MACE-MPA-0 (machine-learned potential) run on nickeline (nickel arsenide) (space group P63/mmc, no. 194), (11-20) face, 3.6 Å thick film finished: surface energy per unit area = 0.74 J m-2
MACE-MPA-0 (machine-learned potential) run on L12-ordered Fe3Pt(111) surface, 8.5 Å thick film finished: surface energy per unit area = 1.79 J m-2
PET-OMat-S (machine-learned potential) run on lutetium fluoride(10-10) surface (space group P-3m1, no. 164), 16.5 Å thick film finished: surface energy per unit area = 0.37 J m-2
SevenNet-0 (machine-learned potential) run on palladium monosilicide(001) surface (space group P4/nmm, no. 129), 15.1 Å thick film finished: surface energy per unit area = 1.14 J m-2
PBE run on α-titanium(11-20) surface, 7.2 Å thick film (remark: doubtful: it includes the strain energy of another functional's geometry) finished: surface energy per unit area = 1.86 J m-2; vs observed: Ti (P63/mmc): mean surface energy = 1.7 J/m²
PW91 run on Hf2PtNiSn2(11-20) surface (space group R3m, no. 160), 6.6 Å thick film (remark: doubtful: it includes the strain energy of another functional's geometry) finished: surface energy per unit area = 1.90 J m-2
MACE-MPA-0 (machine-learned potential) run on TaTiRu2(100) surface (space group Pmma, no. 51), 8.8 Å thick film finished: surface energy per unit area = 2.00 J m-2
PBE run on ilmenite-type ZnSnO3 (space group R-3), (0001) surface, 14.3 Å film finished: surface energy per unit area = 0.34 J m-2
PBE+rVV10L run on ordered Zr0.5Ti0.5Si2(010) surface (space group Pmmn, no. 59), 3.6 Å thick film (remark: doubtful: it includes the strain energy of another functional's geometry) finished: surface energy per unit area = 1.76 J m-2
LDA run on monoclinic InGaO3(100) surface, 12.7 Å thick film (remark: doubtful: it includes the strain energy of another functional's geometry) finished: surface energy per unit area = 0.65 J m-2
r²SCAN run on ordered RbCl0.5Br0.5(110) surface (space group P4/mmm, no. 123), 5.8 Å thick film (remark: doubtful: it includes the strain energy of another functional's geometry) finished: surface energy per unit area = 0.19 J m-2
PBE run on Cu2As(100) surface (space group P4/nmm, no. 129), 3.7 Å thick film (remark: doubtful: it includes the strain energy of another functional's geometry) finished: surface energy per unit area = 0.65 J m-2
LAK run on Ga5PAs2Sb2(11-20) surface (space group R3m, no. 160), 8.2 Å thick film (remark: doubtful: it includes the strain energy of another functional's geometry) finished: surface energy per unit area = 0.53 J m-2
WC run on Nb2AsP (space group Imm2), (010) surface, 5.1 Å film (remark: doubtful: it includes the strain energy of another functional's geometry) finished: surface energy per unit area = 2.78 J m-2
PET-OMat-S+D3(BJ) (machine-learned potential) run on Mg3SSe2(10-10) surface (space group P-3m1, no. 164), 6.6 Å thick film finished: surface energy per unit area = 1.28 J m-2
WC run on Co4HfZrSi4(010) surface (space group C2/m, no. 12), 3.7 Å thick film (remark: doubtful: it includes the strain energy of another functional's geometry) finished: surface energy per unit area = 2.73 J m-2
PET-OMAD-S (machine-learned potential) run on lanthanum aluminate(100) surface (space group I4/mcm, no. 140), 10.8 Å thick film finished: surface energy per unit area = 1.00 J m-2
PET-OMat-S (machine-learned potential) run on Ni (space group Fm-3m), (110) surface, 6.2 Å film finished: surface energy per unit area = 2.44 J m-2; vs observed: Ni (fcc, Fm-3m): mean surface energy = 2.27 J/m² (best value, extrapolated to 0 K)
PET-MAD-S 1.6 (machine-learned potential) run on B4N3P(11-20) surface (space group P3m1, no. 156), 6.7 Å thick film finished: surface energy per unit area = 0.48 J m-2
PBE run on CuSc(010) surface (space group Cmcm, no. 63), 19.8 Å thick film (remark: doubtful: it includes the strain energy of another functional's geometry) finished: surface energy per unit area = 1.16 J m-2
PBEsol run on tantalum pentoxide(001) surface (space group C2/m, no. 12), 10.3 Å thick film finished: surface energy per unit area = 1.05 J m-2
LDA run on α-quartz germanium dioxide(0001) surface (space group P3121, no. 152), 5.6 Å thick film finished: surface energy per unit area = 1.97 J m-2
r²SCAN run on V2RuCoGe2 (space group Pmn21), (100) surface, 9.4 Å film finished: surface energy per unit area = 1.86 J m-2
vdW-DF-cx run on NaSbO2 (space group C2/c), (001) surface, 4.4 Å film (remark: doubtful: it includes the strain energy of another functional's geometry) finished: surface energy per unit area = 0.53 J m-2
r²SCAN run on TaNbAsP(010) surface (space group Imm2, no. 44), 3.4 Å thick film (remark: doubtful: it includes the strain energy of another functional's geometry) finished: surface energy per unit area = 1.85 J m-2
CHGNet 0.3.0 (machine-learned potential) run on indium nitride(10-10) surface, 9.2 Å thick film finished: surface energy per unit area = 0.65 J m-2
PBEsol run on Cu2GeSe4(101) surface (space group I-42m, no. 121), 9.5 Å thick film finished: surface energy per unit area = 0.36 J m-2
MS2 run on FeTeSe (space group Pmn21), (100) surface, 5.6 Å film (remark: doubtful: it includes the strain energy of another functional's geometry) finished: surface energy per unit area = 1.30 J m-2
PBE run on GdO (space group F-43m), (110) surface, 5.7 Å film (remark: not the ground state) finished: surface energy per unit area = 0.51 J m-2
r2SCAN+rVV10 run on face-centered cubic cobalt(110) surface, 5.0 Å thick film (remark: doubtful: it includes the strain energy of another functional's geometry) finished: surface energy per unit area = 3.02 J m-2; vs observed: Co (Fm-3m): mean surface energy = 2.282 J/m² (high temperature, near melting point)
r²SCAN run on ZrTiCoSi2(100) surface (space group I-4m2, no. 119), 5.6 Å thick film (remark: doubtful: it includes the strain energy of another functional's geometry) finished: surface energy per unit area = 1.91 J m-2
r2SCAN+SOC run on VWMoSi6 (space group Fmm2), (100) surface, 6.8 Å film (remark: doubtful: it includes the strain energy of another functional's geometry) finished: surface energy per unit area = 2.28 J m-2